Simulation summary

monoclinic HfO2, substitutional Ba on the Hf site complexed with substitutional Ta on the Hf site (Ba_Hf–Ta_Hf), energetically preferred configuration in each charge state by HSE06 hybrid DFT (remark: the spin is unsure; the pair may not be bound; the supercell may bias an open shell's anisotropy; it may have changed its form; not checked against measurements) -> change in formation energy at -2% biaxial strain in the (001) plane (charge -3, Fermi level at the valence band top) 875 meV